DFT results

gaseous SeMe(SH)⁺, doublet, cation of: methyl(sulfanyl)selenium
functional: ωB97X-D3(BJ)
ZPVE: 1.299 eV
minimum harmonic frequency ω_min: 96 1/cm
maximum harmonic wavenumber ν̃_max: 3202 1/cm

gaseous Al(SH)⁻, doublet, anion of: (sulfanyl)aluminium
functional: ωB97X-D3(BJ)
remark: more diffuse functions might bind the anion more
ZPVE: 0.223 eV

gaseous SnCl3(OSiH3)⁻, doublet, anion of: trichloro(siloxo)tin
functional: ωB97X-D3(BJ)
ZPVE: 0.879 eV

gaseous TaF2(NH2), name: amidodifluorotantalum
functional: ωB97X-D3(BJ)
ZPVE: 0.780 eV
minimum harmonic frequency ω_min: 148 1/cm
maximum harmonic wavenumber ν̃_max: 3666 1/cm

gaseous W(CO)2(NH3)⁺, quartet, cation of: amminedicarbonyltungsten
functional: ωB97X-D3(BJ)
ZPVE: 1.498 eV

gaseous MgCl(OEt)⁻, doublet, anion of: chloro(ethoxo)magnesium
functional: ωB97X-D3(BJ)
ZPVE: 1.911 eV

gaseous GeCl2⁻, doublet, anion of: germanium dichloride
functional: ωB97X-D3(BJ)
ZPVE: 0.046 eV

gaseous RuH(CO)3⁻, singlet, anion of: tricarbonylhydridoruthenium
functional: ωB97X-D3(BJ)
ZPVE: 0.840 eV
minimum harmonic frequency ω_min: 66 1/cm
maximum harmonic wavenumber ν̃_max: 2060 1/cm

gaseous SiF4(PMe3)⁺, doublet, in loosely held pieces, cation of: tetrafluoro(trimethylphosphine)silicon
functional: ωB97X-D3(BJ)
ZPVE: 3.440 eV

gaseous AsOCl3⁻, doublet, anion of: trichlorooxoarsenic
functional: ωB97X-D3(BJ)
ZPVE: 0.160 eV
minimum harmonic frequency ω_min: 51 1/cm
maximum harmonic wavenumber ν̃_max: 999 1/cm

gaseous SnMe2(NH2)⁻, singlet, anion of: amidodimethyltin
functional: ωB97X-D3(BJ)
ZPVE: 2.565 eV

gaseous MnCp(NH2), name: amido(cyclopentadienyl)manganese
functional: ωB97X-D3(BJ)
ZPVE: 2.918 eV

gaseous AlF2(NH2), name: amidodifluoroaluminium
functional: ωB97X-D3(BJ)
ZPVE: 0.847 eV
minimum harmonic frequency ω_min: 204 1/cm
maximum harmonic wavenumber ν̃_max: 3718 1/cm

gaseous BMe2(PH3), name: dimethyl(phosphine)boron
functional: ωB97X-D3(BJ)
ZPVE: 2.842 eV

gaseous ZrCl4(py)⁺, doublet, cation of: tetrachloro(pyridine)zirconium
functional: ωB97X-D3(BJ)
ZPVE: 2.638 eV

gaseous CH2(SiMe3)2⁺, doublet, cation of: bis(trimethylsilyl)methane
functional: ωB97X-D3(BJ)
ZPVE: 6.794 eV

gaseous AlH3(OMe2)⁻, doublet, in loosely held pieces, anion of: (dimethyl ether)trihydridoaluminium
functional: ωB97X-D3(BJ)
remark: the ion is at best metastable
ZPVE: 2.670 eV

gaseous PbCl3⁺, singlet, cation of: lead trichloride
functional: ωB97X-D3(BJ)
ZPVE: 0.091 eV

gaseous TaCl3(NH2), name: amidotrichlorotantalum
functional: ωB97X-D3(BJ)
ZPVE: 0.778 eV
minimum harmonic frequency ω_min: 65 1/cm
maximum harmonic wavenumber ν̃_max: 3632 1/cm

gaseous B(OMe)2⁻, singlet, anion of: dimethoxoboron
functional: ωB97X-D3(BJ)
ZPVE: 2.345 eV

gaseous CoH(CO)3⁻, doublet, anion of: tricarbonylhydridocobalt
functional: ωB97X-D3(BJ)
ZPVE: 0.830 eV
minimum harmonic frequency ω_min: 67 1/cm
maximum harmonic wavenumber ν̃_max: 2069 1/cm

gaseous Ba(OH)2⁺, doublet, cation of: dihydroxobarium
functional: ωB97X-D3(BJ)
ZPVE: 0.642 eV
minimum harmonic frequency ω_min: 100 1/cm
maximum harmonic wavenumber ν̃_max: 3884 1/cm

gaseous ZnCl(Me-amd)⁺, doublet, cation of: chloro(N,N'-dimethylacetamidinato)zinc
functional: ωB97X-D3(BJ)
ZPVE: 3.577 eV

gaseous V(SH)3, name: tris(sulfanyl)vanadium
functional: ωB97X-D3(BJ)
ZPVE: 0.739 eV
minimum harmonic frequency ω_min: 79 1/cm
maximum harmonic wavenumber ν̃_max: 2738 1/cm

gaseous NbO(OMe)3⁺, doublet, cation of: trimethoxooxoniobium
functional: ωB97X-D3(BJ)
ZPVE: 3.495 eV

gaseous Fe(C2Me2)(CO)3⁻, doublet, anion of: (2-butyne)tricarbonyliron
functional: ωB97X-D3(BJ)
ZPVE: 3.007 eV

gaseous InF2Br⁻, doublet, anion of: bromodifluoroindium
functional: ωB97X-D3(BJ)
ZPVE: 0.095 eV

gaseous SeHF⁻, doublet, anion of: fluorohydridoselenium
functional: ωB97X-D3(BJ)
ZPVE: 0.198 eV

gaseous NbFCl, name: chlorofluoroniobium
functional: ωB97X-D3(BJ)
ZPVE: 0.070 eV

gaseous ScMe2(OH), name: hydroxodimethylscandium
functional: ωB97X-D3(BJ)
ZPVE: 2.163 eV

gaseous Zr(OtBu)4⁻, doublet, anion of: tetrakis(tert-butoxo)zirconium
functional: ωB97X-D3(BJ)
remark: the ion is at best metastable
ZPVE: 13.644 eV

gaseous Al(O2CH)⁺, doublet, cation of: (formato)aluminium
functional: ωB97X-D3(BJ)
ZPVE: 0.665 eV
minimum harmonic frequency ω_min: 337 1/cm
maximum harmonic wavenumber ν̃_max: 3180 1/cm